Simulation summary

Within HSE06 hybrid DFT, Mg on In's site in InAl2P3 (Cc) is found to have an E(-/0) - E_VBM of 0.07 eV and an E_CBM - E(-/0) of 2.25 eV.